{"compound": "Ca6Bi2AsP", "space_group": "P21/c", "system": "P vacancy", "method": "DD-RSH-CAM", "transition level above valence band (+2/+1) [eV]": 0.56, "transition level below conduction band (+2/+1) [eV]": 0.93, "transition level above valence band (+1/0) [eV]": 1.49, "transition level below conduction band (+1/0) [eV]": 0.00}
{"compound": "La5Sb3Br", "space_group": "P63/mcm", "system": "(0001) surface, ending in Br (out of La2Br) over La3Sb3", "method": "r2SCAN+rVV10", "work function [eV]": 3.41}
{"compound": "(0001)-oriented GeAs₄Te₇ surface", "space_group": "No. 164", "system": "Te-terminated, with As, Te and As beneath, from the bulk band edges", "method": "r2SCAN+rVV10", "electron affinity [eV]": 4.40}
{"compound": "(011̄8)-oriented calcite-type CrBO₃ surface", "system": "O-terminated, with CrBO beneath, from the bulk band edges", "method": "r2SCAN+U", "ionization potential [eV]": 6.46}
{"compound": "low clinoenstatite MgSiO₃", "system": "substitutional Al impurity at the Mg site, Wyckoff 4e, fractional coordinates (0.25, 0.65, 0.47), defect formation energy minimized over allowed chemical potentials", "method": "r2SCAN with HSE06 band edges", "formation energy with Fermi level at valence band top (charge +1) [eV]": -3.85, "formation energy with Fermi level at valence band top (charge -1) [eV]": 8.13}
{"compound": "(011̄2)-oriented Fe₃CoSi₄ surface", "space_group": "No. 146", "system": "terminated by a half layer of Si, with Si, FeSi and Fe beneath", "method": "r2SCAN", "work function [eV]": 4.84}
{"compound": "Na₄Ag₂BiP", "space_group": "No. 38", "system": "neutral Na vacancy defect, sodium-rich environment, lattice site 4d at (x, y, z) = (0, 0.17, 0)", "method": "r2SCAN", "defect formation energy [eV]": 1.58}
{"compound": "Ti3O3N2", "space_group": "Cmcm", "system": "(100) surface, ending in Ti3O3N2 over Ti3O3N2, from the bulk band edges", "method": "HSE06", "electron affinity [eV]": 3.67}
{"compound": "HgCd2Te2Se", "space_group": "Cmc21", "system": "N on Te's site", "method": "DD-RSH-CAM", "transition level above valence band (0/-1) [eV]": 0.03, "transition level below conduction band (0/-1) [eV]": 1.32}
{"compound": "CdAs2", "space_group": "I4122", "system": "O on As's site", "method": "HSE06", "remark": "further charges may be stable", "transition level above valence band (+1/0) [eV]": 0.93, "transition level below conduction band (+1/0) [eV]": 0.00}
{"compound": "Ba3Al2As4", "space_group": "Pnma", "system": "(011) surface, ending in Ba over As", "method": "r2SCAN+rVV10", "surface energy [J/m²]": 0.79}
{"compound": "orthorhombic Si₂N₂O", "system": "Alᵢ migration, +3 charge state", "method": "RPA+ on r2SCAN's orbitals", "remark": "this method missed its lab check", "migration barrier (along [0 0 1]) [eV]": 0.80}
{"compound": "Zn4BeS5", "space_group": "I-4m2", "system": "S vacancy, site 2c at 0 0.5 0.25", "method": "r2SCAN with HSE06 band edges", "zero phonon line (electron capture at charge +2) [eV]": 1.89, "relaxation energy (electron capture at charge +2) [eV]": 0.92, "mean phonon energy (electron capture at charge +2) [meV]": 16, "lower bound on the Huang Rhys factor (electron capture at charge +2)": 56.9, "classical barrier to nonradiative capture (electron capture at charge +2) [eV]": 0.25, "emission peak if radiative (electron capture at charge +2) [eV]": 0.97}
{"compound": "perovskite CaZrS₃", "system": "substitutional Cl impurity at the S site, 4c (0.46, 0.25, 0.63)", "method": "r2SCAN with HSE06 band edges", "transition level above valence band (+1/0) [eV]": 2.02, "transition level below conduction band (+1/0) [eV]": 0.00}
{"compound": "Ti₆Si₂B", "space_group": "No. 189", "system": "Fe as a dilute alloying solute", "method": "r2SCAN", "remark": "it replaces Ti", "heat of solution at saturation [eV]": 0.94, "change of volume [Å³ per solute atom]": -6.7, "solute moment [μB]": 2.5}
{"compound": "(011̄1)-oriented α-Mg₃Sb₂ surface", "system": "Sb-terminated, with Mg beneath", "method": "r2SCAN+rVV10", "surface energy [J/m²]": 0.71}